crystal & space group & case & method & remark & result \\
\hline
NaCl-type thorium monosulphide & - & - & DFT-LDA & doubtful & mean magnitude of the group velocity on the Fermi surface 5.425 10⁵ m/s \\
RuCoAl$_2$ & P4/mmm & - & GGA-PBEsol & - & a 2.912 Å; c-axis length 5.795 Å; calculated density 7.229 g/cm3; average nearest-neighbor distance 2.505 Å; smallest interatomic separation 2.491 Å \\
In$_2$SbI & P6$_3$mc & 2D form, number of layers: 3 & PBE+D3(BJ) & doubtful & E$_{vac}$ − E$_{VBM}$ 4.1 eV \\
pyrite-type osmium(IV) sulfide & - & (001) surface plane, thickness t = 11.2 Å & GGA-PBEsol & - & γ$_{surf}$ 1.6 J/m^2 \\
HfZrS$_4$ & P$\bar{3}$m1 & - & GGA-PBE & - & theoretical largest spacing between adjacent energy levels near the Fermi level 0.750 eV; theoretical energy separation between the highest filled and lowest empty states 0.750 eV \\
Mg$_2$Pb$_3$SnS$_6$ & P3m1 & chlorine-for-sulfur substitution ($\mathrm{Cl_{S}}$) (site 2 of 6), 1 out of 18 & GGA-PBEsol & - & theoretical energy separation between the highest filled and lowest empty states 0.000 eV \\
HInO2 & Pmn21 & (100) surface, 6.7 Å film & MACE-MPA-0 (machine-learned potential) & - & γ$_{surf}$ 1.1 J/m^2 \\
Co$_2$HfSi$_2$ & I4/mmm & (100) surface plane, thickness t = 5.5 Å & GGA-PBE & - & vacuum work function 4.5 eV \\
Cu$_4$SnN$_4$ & P$\bar{4}$3m & carbon-for-nitrogen substitution ($\mathrm{C_{N}}$), 1 out of 16 & DFT-LDA & doubtful: it includes the strain energy of another functional's geometry & substitution energy 1.9 eV \\
HfZrN2 & P4/mmm & - & GGA-PBEsol & - & DOS within ~0.4 eV of E$_F$ 0.316 states/eV per atom; G$_{Hill}$ 164.3 GPa; polycrystalline Young's modulus (Hill) 412.5 GPa; energy relative to the composition-weighted average of ZrN and HfN in their Fm$\bar{3}$m forms 2.889 meV atom⁻¹; Poisson's ratio (Hill) 0.255; isotropic aggregate V$_P$ 6.839 km/s \\
Ga4PN3 & Cm & - & GGA-PBEsol & doubtful: it relaxed to a cell whose proportions differ from the given one's by over 8% & DOS within ~0.4 eV of E$_F$ 0.100 states/eV per atom; energy relative to the composition-weighted average of GaP and GaN in their R$\bar{3}$m forms 73.79 meV atom⁻¹ \\
AuCuSn2 & P-3m1 & (11-20) surface, 4.3 Å film & MACE-MPA-0 (machine-learned potential) & - & γ$_{surf}$ 0.6 J/m^2 \\